Calculated properties

Crystal	Space group	Functional	Calculated minimum direct energy gap [eV]	Direction-averaged hole mass mh (harmonic mean) [m₀]
Mg2InNbO6	R3	HISS	6.063	1.660